Computed values

1. Sr2NiCuSb2 in P-6m2, Fe substituting for Ni, 1 in 4: vdW-DF2 (remark: doubtful: it includes the strain energy of another functional's geometry) substitution energy 0.69 eV
2. Cu2Sb-type MnAlGe in P4/nmm, Hg substituting for Al, 1 in 8: HSE06 (remark: doubtful) substitution energy 0.56 eV
3. Heusler MnFe2Si, Li_Fe defect, 1 of 16 replaced: optPBE-vdW (remark: doubtful: it includes the strain energy of another functional's geometry) substitution energy 0.34 eV
4. RbK4CuO2Se in P4/mmm, #123, Cs_Rb defect, 1 of 4 replaced: SG4 substitution energy 0.06 eV
5. Cu3Au-type TiPt3, Ru_Ti defect, 1 of 8 replaced: LDA (remark: doubtful) substitution energy 4.28 eV
6. MoVS3Se in P1, #1, Sb_Mo defect (next to 4 S and 2 Se), 1 of 4 replaced: HSE06+D3(BJ) (remark: doubtful: it includes the strain energy of another functional's geometry) substitution energy 4.69 eV
7. Nb3S4 in P63/m, #176, Ru_Nb defect, 1 of 12 replaced: AM05 (remark: doubtful: it includes the strain energy of another functional's geometry) substitution energy 2.31 eV
8. AgSbTe2 in I41/amd, #141, Ge_Sb defect, 1 of 8 replaced: r²SCAN substitution energy 0.15 eV